Simulation summary

Compound  Space group  Functional  Result
LaPd<sub>6</sub>Sn  P4/mmm, No. 123  r2SCAN meta-GGA  single-crystal elastic constant C11 189 GPa; single-crystal elastic constant C12 100 GPa; single-crystal elastic constant C13 115 GPa; single-crystal elastic constant C33 189 GPa; single-crystal elastic constant C44 58.7 GPa; single-crystal elastic constant C66 44.6 GPa
Sn5S6  C2/m  r2SCAN+rVV10  single-crystal elastic constant C11 64.9 GPa; single-crystal elastic constant C12 32.8 GPa; single-crystal elastic constant C13 27.6 GPa; single-crystal elastic constant C22 77.0 GPa; single-crystal elastic constant C23 37.0 GPa; single-crystal elastic constant C33 61.1 GPa
Au<sub>4</sub>Pd<sub>3</sub>Zr<sub>2</sub>  C2/m, No. 12  r2SCAN meta-GGA  single-crystal elastic constant C11 249 GPa; single-crystal elastic constant C12 140 GPa; single-crystal elastic constant C13 117 GPa; single-crystal elastic constant C22 222 GPa; single-crystal elastic constant C23 156 GPa; single-crystal elastic constant C33 228 GPa
AgGa<sub>5</sub>Mg<sub>4</sub>  P4/mmm, No. 123  r2SCAN meta-GGA  single-crystal elastic constant C11 97.4 GPa; single-crystal elastic constant C12 35.1 GPa; single-crystal elastic constant C13 42.6 GPa; single-crystal elastic constant C33 112 GPa; single-crystal elastic constant C44 15.4 GPa; single-crystal elastic constant C66 29.9 GPa
BaCr2As2  I4/mmm  r2SCAN meta-GGA  single-crystal elastic constant C11 92.4 GPa; single-crystal elastic constant C12 30.7 GPa; single-crystal elastic constant C13 42.6 GPa; single-crystal elastic constant C33 77.4 GPa; single-crystal elastic constant C44 37.8 GPa; single-crystal elastic constant C66 31.9 GPa
MoTe4Br  P-1  r2SCAN+rVV10  single-crystal elastic constant C11 109 GPa; single-crystal elastic constant C12 9.4 GPa; single-crystal elastic constant C13 8.7 GPa; single-crystal elastic constant C22 26.5 GPa; single-crystal elastic constant C23 19.4 GPa; single-crystal elastic constant C33 33.8 GPa
CaMgAu2Al2  P-3m1  r2SCAN meta-GGA  single-crystal elastic constant C11 165 GPa; single-crystal elastic constant C12 71.1 GPa; single-crystal elastic constant C13 36.4 GPa; single-crystal elastic constant C33 82.5 GPa; single-crystal elastic constant C44 27.6 GPa; single-crystal elastic constant C14 1.9 GPa
Tm(NO3)3  P21/c  r2SCAN+rVV10  single-crystal elastic constant C11 53.6 GPa; single-crystal elastic constant C12 21.2 GPa; single-crystal elastic constant C13 14.5 GPa; single-crystal elastic constant C22 105 GPa; single-crystal elastic constant C23 5.8 GPa; single-crystal elastic constant C33 48.2 GPa
Al<sub>3</sub>Ge  Pm-3m, No. 221  r2SCAN meta-GGA  single-crystal elastic constant C11 87.6 GPa; single-crystal elastic constant C12 78.0 GPa; single-crystal elastic constant C44 25.1 GPa
BaC<sub>2</sub>  C2/c, No. 15  r2SCAN meta-GGA  single-crystal elastic constant C44 30.6 GPa; single-crystal elastic constant C55 8.7 GPa; single-crystal elastic constant C66 9.2 GPa; single-crystal elastic constant C15 4.2 GPa; single-crystal elastic constant C25 3.4 GPa; single-crystal elastic constant C35 3.7 GPa
GaTe<sub>4</sub>Zr<sub>2</sub>  C2/m, No. 12  r2SCAN+rVV10  single-crystal elastic constant C46 -3.5 GPa
Hf<sub>2</sub>N<sub>6</sub>Sc<sub>3</sub>Ti  C2/m, No. 12  r2SCAN meta-GGA  single-crystal elastic constant C46 -1.3 GPa